Calculated properties

## TlSr2TaO6 (space group P21/c)
r2SCAN+SOC results
valence spin splitting: 0.00 meV
valence spin splitting coefficient α: 0.00 eV Å
conduction spin splitting: 0.00 meV
conduction spin splitting coefficient α: 0.00 eV Å

## Na4GeO4 (sodium orthogermanate) (space group P-1)
r2SCAN+SOC results
valence spin splitting: 0.00 meV
valence spin splitting coefficient α: 0.00 eV Å
conduction spin splitting: 0.00 meV
conduction spin splitting coefficient α: 0.00 eV Å

## K3MgCl5 (space group I4/mcm)
r2SCAN+SOC results
valence spin splitting: 0.00 meV
valence spin splitting coefficient α: 0.00 eV Å
conduction spin splitting: 0.00 meV
conduction spin splitting coefficient α: 0.00 eV Å

## AcPtI (space group P-3m1)
r2SCAN+SOC results
valence spin splitting: 0.00 meV
valence spin splitting coefficient α: 0.00 eV Å
conduction spin splitting: 0.00 meV
conduction spin splitting coefficient α: 0.00 eV Å

## KCuSc2S4 (space group Cmcm)
r2SCAN+SOC results
valence spin splitting: 0.00 meV
valence spin splitting coefficient α: 0.00 eV Å
conduction spin splitting: 0.00 meV
conduction spin splitting coefficient α: 0.00 eV Å

## K2AuTlO (space group P21/m)
r2SCAN+SOC results
valence spin splitting: 0.00 meV
valence spin splitting coefficient α: 0.00 eV Å
conduction spin splitting: 0.00 meV
conduction spin splitting coefficient α: 0.00 eV Å

## C2H4O2 (space group Pna21)
r2SCAN+SOC results
valence spin splitting: 0.00 meV
conduction spin splitting: 0.00 meV

## AgSe (space group P-1)
r2SCAN+SOC results
valence spin splitting: 0.00 meV
valence spin splitting coefficient α: 0.00 eV Å
conduction spin splitting: 0.00 meV
conduction spin splitting coefficient α: 0.00 eV Å

## BaYCuTe3 (space group P21/m)
r2SCAN+SOC results
valence spin splitting: 0.00 meV
valence spin splitting coefficient α: 0.00 eV Å
conduction spin splitting: 0.00 meV
conduction spin splitting coefficient α: 0.00 eV Å

## C18H16O6 (space group P-1)
r2SCAN+SOC results
valence spin splitting: 0.00 meV
valence spin splitting coefficient α: 0.00 eV Å
conduction spin splitting: 0.00 meV
conduction spin splitting coefficient α: 0.00 eV Å

## C4H10Cl2N6O4Zn (space group P21/c)
r2SCAN+SOC results
valence spin splitting: 0.00 meV
valence spin splitting coefficient α: 0.00 eV Å
conduction spin splitting: 0.00 meV
conduction spin splitting coefficient α: 0.00 eV Å

## BiScS3 (space group R3c)
r2SCAN+SOC results
valence spin splitting: 33 meV
conduction spin splitting: 350 meV
conduction spin splitting coefficient α: 1.3 eV Å

## Rb2Pt(SeO3)2 (space group C2/m)
r2SCAN+SOC results
valence spin splitting: 0.00 meV
valence spin splitting coefficient α: 0.00 eV Å
conduction spin splitting: 0.00 meV
conduction spin splitting coefficient α: 0.00 eV Å

## C18H10Cl2 (space group P-1)
r2SCAN+SOC results
valence spin splitting: 0.00 meV
valence spin splitting coefficient α: 0.00 eV Å
conduction spin splitting: 0.00 meV
conduction spin splitting coefficient α: 0.00 eV Å

## Zr(IO3)4 (space group P4/n)
r2SCAN+SOC results
valence spin splitting: 0.00 meV
valence spin splitting coefficient α: 0.00 eV Å
conduction spin splitting: 0.00 meV
conduction spin splitting coefficient α: 0.00 eV Å

## Fr2NaYCl6 (space group Fm-3m)
r2SCAN+SOC results
valence spin splitting: 0.00 meV
valence spin splitting coefficient α: 0.00 eV Å
conduction split off energy: 0.050 eV
conduction spin splitting: 0.00 meV
conduction spin splitting coefficient α: 0.00 eV Å

## Sr7O(BO3)4 (space group C2/c)
r2SCAN+SOC results
valence spin splitting: 0.00 meV
valence spin splitting coefficient α: 0.00 eV Å
conduction spin splitting: 0.00 meV
conduction spin splitting coefficient α: 0.00 eV Å

## Ca2MgAl2Si3O12 (space group P1)
r2SCAN+SOC results
valence spin splitting: 6 meV
conduction spin splitting: 0.00 meV

## Li2ScInS4 (space group P2/m)
r2SCAN+SOC results
valence spin splitting: 0.00 meV
valence spin splitting coefficient α: 0.00 eV Å
conduction spin splitting: 0.00 meV
conduction spin splitting coefficient α: 0.00 eV Å

## C22H32N6O6 (space group P-1)
r2SCAN+SOC results
valence spin splitting: 0.00 meV
valence spin splitting coefficient α: 0.00 eV Å
conduction spin splitting: 0.00 meV
conduction spin splitting coefficient α: 0.00 eV Å

## Na3Al(PO4)2 (space group C2/m)
r2SCAN+SOC results
valence spin splitting: 0.00 meV
valence spin splitting coefficient α: 0.00 eV Å
conduction spin splitting: 0.00 meV
conduction spin splitting coefficient α: 0.00 eV Å

## CsNbS6 (space group Cc)
r2SCAN+SOC results
valence spin splitting: 23 meV
conduction spin splitting: 9 meV

## Fr2LiLaBr6 (space group Fm-3m)
r2SCAN+SOC results
valence spin splitting: 0.00 meV
valence spin splitting coefficient α: 0.00 eV Å
conduction spin splitting: 0.00 meV
conduction spin splitting coefficient α: 0.00 eV Å

## CaBeF4 (calcium tetrafluoroberyllate) (space group I41/amd)
r2SCAN+SOC results
valence spin splitting: 0.00 meV
valence spin splitting coefficient α: 0.00 eV Å
conduction spin splitting: 0.00 meV
conduction spin splitting coefficient α: 0.00 eV Å

## C8H6N6NiZn (space group C2/c)
r2SCAN+SOC results
valence spin splitting: 0.00 meV
valence spin splitting coefficient α: 0.00 eV Å
conduction spin splitting: 0.00 meV
conduction spin splitting coefficient α: 0.00 eV Å

## RuSe2 (space group C2/m)
r2SCAN+SOC results
valence spin splitting: 0.00 meV
valence spin splitting coefficient α: 0.00 eV Å
conduction spin splitting: 0.00 meV
conduction spin splitting coefficient α: 0.00 eV Å

## Rb3CdZn2F9 (space group P-3m1)
r2SCAN+SOC results
valence spin splitting: 0.00 meV
valence spin splitting coefficient α: 0.00 eV Å
conduction spin splitting: 0.00 meV
conduction spin splitting coefficient α: 0.00 eV Å

## Cs2TlCa2Cl7 (space group I4/mmm)
r2SCAN+SOC results
valence spin splitting: 0.00 meV
valence spin splitting coefficient α: 0.00 eV Å
conduction spin splitting: 0.00 meV
conduction spin splitting coefficient α: 0.00 eV Å

## C12H22Cl2MgN10O6 (space group P-1)
r2SCAN+SOC results
valence spin splitting: 0.00 meV
valence spin splitting coefficient α: 0.00 eV Å
conduction spin splitting: 0.00 meV
conduction spin splitting coefficient α: 0.00 eV Å

## SrSnO3 (strontium tin oxide) (space group P21/c)
r2SCAN+SOC results
valence spin splitting: 0.00 meV
valence spin splitting coefficient α: 0.00 eV Å
conduction spin splitting: 0.00 meV
conduction spin splitting coefficient α: 0.00 eV Å

## K2In2Sb2O (space group C2/m)
r2SCAN+SOC results
valence spin splitting: 0.00 meV
valence spin splitting coefficient α: 0.00 eV Å
conduction spin splitting: 0.00 meV
conduction spin splitting coefficient α: 0.00 eV Å

## C10H8Cl2N2O2 (space group Cc)
r2SCAN+SOC results
valence spin splitting: 0.00 meV
conduction spin splitting: 0.00 meV